formula  symmetry  case  method  remark  result
Co$_2$Ni  C2/m, no. 12  -  optPBE-vdW  -  density of states within about 0.2 eV of the Fermi energy 1.098 states/eV per atom; spin polarization near the Fermi level -72.57 %; largest local magnetic moment (spin contribution) 1.658 Bohr magnetons
Fr$_3$KBrCl$_3$  Amm2, no. 38  -  GGA-PBEsol  -  median photon energy of the optical transitions 9.604 eV
V6CrGe  Pm-3  at 9 GPa  PET-OMat-S (machine-learned potential)  -  cell volume per atom 12.7 Å^3/atom
Sr$_3$NbN$_3$  Cmcm, no. 63  -  r²SCAN  without LO-TO splitting  highest Γ-point phonon frequency 750 cm-1
TaWRuNi$_5$  Amm2, no. 38  -  r²SCAN  -  cell volume per atom 12.2 Å^3/atom
MoTi$_3$S$_6$Se$_2$  C2/m, no. 12  on the lattice of MoSn3S6Se2  r²SCAN  -  computed band gap 0.00 eV
La$_2$NiCuGe$_2$  P$\bar{6}$m2, no. 187  -  MACE-MPA-0 (machine-learned potential)  -  Hill-averaged shear modulus G$_H$ 25.18 GPa; Young's modulus E in the Hill approximation 67.02 GPa; elastic stiffness constant C$_{11}$ 110.6 GPa; elastic stiffness constant C$_{12}$ 58.49 GPa; elastic stiffness constant C$_{13}$ 46.05 GPa; elastic stiffness constant C$_{33}$ 82.21 GPa
Sr$_2$SiGeH$_{12}$  R$\bar{3}$m, no. 166  +2.4% biaxial strain in the (0001) plane  SOGGA  doubtful  reciprocal of the direction-averaged inverse hole effective mass 0.544 mₑ
Zr$_2$RuGe$_2$  P4/mbm, no. 127  -1% uniaxial strain along [110]  HSEsol  -  computed band gap 0.00 eV
Sn4C2TeSe  P-6m2  -  LDA  -  cell volume per atom 19.4 Å^3/atom
Cd$_5$S$_4$Se  I4/m, no. 87  +2% uniaxial strain along [001]  mBJ  -  median photon energy of the optical transitions 5.510 eV
PbH3BCl5NSi  P21/m  -  r2SCAN+D3(BJ)  -  electron effective mass m* 1.11 mₑ
PdSiSe$_3$  C2/m, no. 12  +2% uniaxial strain along [100]  r2SCAN+rVV10  -  length of lattice vector a 14.91 Å; b-axis length 3.580 Å; lattice constant c 9.421 Å; density ρ 5.101 g/cm3; average distance from each atom to its closest neighbor 2.323 Å; shortest Si–neighbor distance in the first coordination shell 2.286 Å
Hf$_4$NbC$_4$  I4/m, no. 87  -  PET-MAD-S 1.6 (machine-learned potential)  -  cell volume per atom 13.4 Å^3/atom
AgIn2BiSe2  I-4m2  -  GGA-PBEsol  -  Hill-averaged shear modulus G$_H$ 13.01 GPa; Young's modulus E in the Hill approximation 35.64 GPa; elastic stiffness constant C$_{11}$ 69.95 GPa; elastic stiffness constant C$_{12}$ 30.69 GPa; elastic stiffness constant C$_{13}$ 39.88 GPa; elastic stiffness constant C$_{33}$ 52.73 GPa
Ni2Al3  I4/mmm  +1.2% uniaxial strain along [100]  PET-OMat-S (machine-learned potential)  -  cell volume per atom 12.8 Å^3/atom